## Zn2SSe (space group P-4m2), under uniaxial strain of -1.2% in the [001] direction
Stillinger-Weber (force field) results
E(ε) − E(0): 0.708 meV atom⁻¹
applied uniaxial stress (σ > 0 for tension): -0.874 GPa

## CsSnClIBr (space group P4/mmm), +2.4% uniaxial strain along [100]
GGA-PBE results
remark: doubtful
E(ε) − E(0): 2.561 meV atom⁻¹

## HfTiV2O8 (space group P2), +0.8% biaxial strain in the (001) plane
MACE-MPA-0 (machine-learned potential) results
E(ε) − E(0): 1.089 meV atom⁻¹
average in-plane stress (tensile positive): 1.767 GPa

## TiSiC2 (space group P3m1), biaxial ε_∥ = -1%, (0001) plane
r²SCAN results
E(ε) − E(0): 3.046 meV atom⁻¹
average in-plane stress (tensile positive): -4.248 GPa

## Ag2Cu3NiSn2 (space group Amm2), biaxial ε_∥ = -2%, (001) plane
CHGNet 0.3.0 (machine-learned potential) results
E(ε) − E(0): 2.596 meV atom⁻¹
average in-plane stress (tensile positive): -1.393 GPa

## Cd2STe (space group P3m1), biaxial ε_∥ = +1%, (0001) plane
GGA-PBEsol results
E(ε) − E(0): 1.377 meV atom⁻¹
average in-plane stress (tensile positive): 0.758 GPa

## CdZn3S2Te2 (space group P-4m2), biaxial ε_∥ = -1.6%, (001) plane
Stillinger-Weber (force field) results
E(ε) − E(0): 4.450 meV atom⁻¹
average in-plane stress (tensile positive): -1.821 GPa

## SnSi2Ge3 (space group I-4m2), biaxial ε_∥ = -0.75%, (001) plane
DFT-LDA results
E(ε) − E(0): 1.087 meV atom⁻¹
average in-plane stress (tensile positive): -1.006 GPa